Within DFT (r2SCAN), CaLa3Ir2 in Ibam is found to have a Ca 3d projected DOS at the Fermi level (states/eV per Ca atom) of 0.32, a La 5d projected DOS at the Fermi level (states/eV per La atom) of 0.79, a La 4f projected DOS at the Fermi level (states/eV per La atom) of 0.049 and an Ir 5d projected DOS at the Fermi level (states/eV per Ir atom) of 0.11.
Within hybrid DFT (HSE06), C30H40S8 in P-1 is found to have a calculated lowest direct bandgap of 2.30 eV and a calculated electronic band gap Eg with SOC included of 2.30 eV.
wurtzite-stannite Cu2HgSiSe4 was studied in r2SCAN shifted to the HSE06 gap, where its RI (long-wavelength limit) equals 2.96, its high-frequency dielectric constant equals 8.78, its index of refraction at 589 nm equals 3.23, its long-wavelength birefringence equals 0.075, its birefringence at 589 nm equals 0.028 and its optical absorption edge at 1 μm⁻¹ (direct transitions only) equals 1.12 eV.
LiSbS2 in R-3 was studied in DFT (r2SCAN), where its ΔHf equals -0.77 eV per atom.
Within r2SCAN+rVV10, trigonal Ge2Sb2Te5 is found to have a CIELAB lightness of 87, a colour parameter a* of 0.00, a b* (CIELAB color) of -2 and a CIE 1976 a,b chroma of 2.
Within DFT (r2SCAN), Rh8InSb2 in Immm is found to have a mean Bader charge on rhodium atoms of -0.26 e, a mean Bader charge on indium atoms of 0.82 e and a mean Bader charge on antimony atoms of 0.62 e.
Within DFT (r2SCAN), Sc12In3Al in P4/mmm is found to have an EFG Vzz (Al) of -0.26 ×10²¹ V/m², an EFG asymmetry (Al) of 0.00, a magnitude of the Al quadrupole coupling constant of 0.930 MHz and an Al NQR frequency ν_NQR (highest line) of 0.279 MHz.
Bi2FePdO6 in P2_1/c was studied in r2SCAN+U shifted to the HSE06 gap, where its index of refraction at 589 nm along a principal axis tilted 20° from a equals 3.12, its n(589 nm) at 55° from c equals 3.43 and its b-axis refractive index at 589 nm equals 3.51.